Computed values

amorphous In-Ga-Zn oxide (In:Ga:Zn = 5:1:6), Zn atom (bonded to 3 O; 3.04 Å from the defect) at an O vacancy holding one H (charge -1; as H on metal; the missing O was bonded to 1 In, 1 Ga and 1 Zn; nearest metals Ga at 1.8 Å, Zn at 2.1 Å, In at 2.7 Å, In at 3.0 Å and Zn at 3.0 Å)
functional: r²SCAN
remark: such values missed their lab check; a learned potential made the glass; it may ionize in a larger cell; metals trap two of the electrons, and in HSE06 such forms are almost never as stable as charge +1; includes a lasting rearrangement of the glass
⁶⁷Zn quadrupolar coupling constant C_Q: 33.6 MHz
electric field gradient asymmetry parameter: 0.35

amorphous oxide with a metal composition of In:Ga:Zn = 4:2:3, Zn atom (bonded to 5 O; 3.03 Å from the defect) at interstitial H (charge -1; as H on metal; nearest metals In at 2.0 Å, In at 2.0 Å, In at 2.3 Å, Zn at 3.0 Å and Zn at 3.0 Å)
functional: LAK on r²SCAN geometries
remark: such values missed their lab check; a learned potential made the glass; usually not the lowest form at this charge; includes a lasting rearrangement of the glass; the sign means little, as η is near 1
⁶⁷Zn quadrupolar coupling constant C_Q: -12.3 MHz